Computed values

ordered Ga$_{0.5}$Al$_{0.5}$N (#29) was studied in TPSS, where its calculated direct gap E$_g$,dir equals 3.013 eV.

A (110)-oriented surface of SrNiIn$_4$ intermetallic (#63) (12.9 Å thin film) was studied in r²SCAN, where its vacuum work function equals 3.48 eV.

the lanthanum rhodium nickel phosphide LaRhNiP$_2$ (#129) was studied in PET-OMat-S (machine-learned potential) (remark: without LO-TO splitting), where its maximum zone-center phonon frequency (no LO-TO splitting) equals 347 cm^-1.

Within r²SCAN, the (11-20) surface of SrCuSb (P63/mmc) (4.5 Å film) is found to have a calculated direct gap E$_g$,dir of 1.417 eV.